Simulation summary

At the HSE06 level, VAu₃ (space group I4/mmm, #139) (remark: not the ground state) shows a net moment of 0.7 μB/atom.
According to vdW-DF-cx, ScNi₅ (space group Cmmm, #65) has a net moment of 0.2 μB/atom.
According to r²SCAN, AlCo₃Ge₂ (space group P6/mmm, #191) has a net moment of 0.1 μB/atom.
According to HSE12s, wolframite-type NiMoO₄ (space group P2/c, #13) (remark: not the ground state) has a net moment of 0.3 μB/atom.
At the HSE06 level, Cs2PuCl6 (space group P-3m1) (+2.4% biaxial strain in the (11-20) plane, other dimensions held) shows a net moment of 0.4 μB/atom.
At the r²SCAN level, MgMnGe (space group P4/nmm, #129) shows a net moment of 1.2 μB/atom.
According to vdW-DF-cx, Ir₄Co (space group I4/m, #87) has a net moment of 0.3 μB/atom.
At the r²SCAN level, NbCoAg (space group P63/mmc) shows a net moment of 0.4 μB/atom.